* hexagonal MoVS4 (P-6m2, no. 187): DFT-LDA magnetic moment per atom 0.00 μB/atom
* monoclinic MnFe2Ni3 (C2/m, no. 12): r2SCAN meta-GGA magnetic moment per atom 1.83 μB/atom
* cubic Mg7V (Fm-3m, no. 225): DFT (PBE) (remark: not the ground state) magnetic moment per atom 0.32 μB/atom
* KMoIn2F6 (Fm-3m): rev-vdW-DF2 magnetic moment per atom 0.30 μB/atom
* cubic Ba2ZrRuO6 (Fm-3m, no. 225), lattice parameters set to Ba2TiRuO6 values: HSE06 hybrid DFT magnetic moment per atom 0.20 μB/atom
* cubic MnFeGa4O8 (F-43m, no. 216), uniaxial strain ε = -3.6% along [110]: DFT (PBEsol) (remark: not the ground state) magnetic moment per atom 0.65 μB/atom
* orthorhombic Fe2CoPt2Ir3 (Pmm2, no. 25): PW91 magnetic moment per atom 0.94 μB/atom
* monoclinic Hf2TiVO8 (P2/m, no. 10): WC magnetic moment per atom 0.08 μB/atom
* monoclinic Sb2FeAlO6 (C2/m, no. 12): HSE06 hybrid DFT (remark: doubtful) magnetic moment per atom 0.19 μB/atom
* monoclinic MgCuGe2O4 (Pm, no. 6): DFT (PBE) (remark: doubtful) magnetic moment per atom 0.06 μB/atom
* orthorhombic VSnS4 (Cmmm, no. 65), under 3 GPa pressure: DFT (PBEsol) magnetic moment per atom 0.17 μB/atom
* hexagonal Mn3Fe3Sn2 (P-6m2, no. 187): DFT-LDA magnetic moment per atom 1.74 μB/atom
* hexagonal Mn6PbGe (P-6m2, no. 187): DFT-LDA magnetic moment per atom 1.09 μB/atom
* trigonal Mn2PBr (P3m1, no. 156): DFT-LDA magnetic moment per atom 0.05 μB/atom
* CsFe2F5 (C2/c): r2SCAN meta-GGA magnetic moment per atom 0.00 μB/atom
* tetragonal Fe5Co4Pd (P4/mmm, no. 123): DFT-LDA magnetic moment per atom 2.06 μB/atom
* monoclinic Na3Mn6O13 (C2/m, no. 12): PBE+U magnetic moment per atom 0.86 μB/atom
* monoclinic NiPS3 (C2/m, no. 12), uniaxial strain ε = -1% along [100]: PBE+D3(BJ) magnetic moment per atom 0.00 μB/atom
* Tl2ZnFeF7 (Imma): PBE+U magnetic moment per atom 0.00 μB/atom
* trigonal Co2Pd (P-3m1, no. 164), under biaxial strain of -1% in the (0001) plane: DFT (PBEsol) magnetic moment per atom 1.23 μB/atom
* tetragonal La3Mn3Al2C2 (P-4m2, no. 115), under 12 GPa pressure: DFT-LDA magnetic moment per atom 0.56 μB/atom
* orthorhombic MnFe6Pt (Cmmm, no. 65), under 1.5 GPa pressure: PW91 magnetic moment per atom 2.23 μB/atom
* trigonal VSe2 (P-3m1, no. 164), under biaxial strain of +1.5% in the (0001) plane: PBE+D3(BJ) magnetic moment per atom 0.00 μB/atom
* cubic Co5N8 (F-43m, no. 216): DFT-LDA magnetic moment per atom 0.03 μB/atom
* monoclinic CuSe2O5 (C2/c, no. 15), +1.5% biaxial strain parallel to (010), zero out-of-plane strain: rev-vdW-DF2 (remark: not the ground state) magnetic moment per atom 0.12 μB/atom
* orthorhombic CuInF4 (Cmmm, no. 65), applied [010]–[100] shear of +1.8%: DFT (PBE) magnetic moment per atom 0.03 μB/atom
* EuH2 (Pnma), -1.5% biaxial strain in the (001) plane: DFT (PBEsol) magnetic moment per atom 2.33 μB/atom
* tetragonal CeRu2Si2 (I4/mmm, no. 139), uniaxial strain ε = -1% along [100]: DFT (PBEsol) magnetic moment per atom 0.05 μB/atom
* rhombohedral La2TiCrCo15 (R3m, no. 160): DFT (PBE) magnetic moment per atom 0.86 μB/atom
* tetragonal Na2MnCoAs2 (P-4m2, no. 115): WC (remark: doubtful) magnetic moment per atom 0.27 μB/atom
* tetragonal La2RuAlO6 (P4/mmm, no. 123), under 6 GPa pressure: DFT (PBEsol) magnetic moment per atom 0.02 μB/atom
* orthorhombic BaFe2Te3 (Cmcm, no. 63): DFT-LDA magnetic moment per atom 0.78 μB/atom